compound & case & method & ionisation energy [eV] \\
\hline
BaMgS$_2$ & (001)-oriented film, ca. 9 Å thick, in the ordered crystal's own setting, outermost Ba sites occupied by Sr & HSE06 hybrid DFT & 5.3 \\